Within r2SCAN on r2SCAN+rVV10 geometries, a surface Hf atom (bonded to 3 O and 4 F, and to O of the adsorbate; 2.1 Å below the adsorbate-free surface's top heavy atom) beside intact adsorbed iPrOH on fluorinated monoclinic HfO<sub>2</sub>(-111) with a surface F density of 18.3 × 10¹⁴ cm⁻² (coverage 0.76 per nm²) (remark: the surface is metastable, as it has a lower form; a bond of the surface opens) is found to have a Bader charge of Hf (ground state) of 2.73 e and a Bader charge of Hf (with the core hole, counting its charge) of 2.90 e.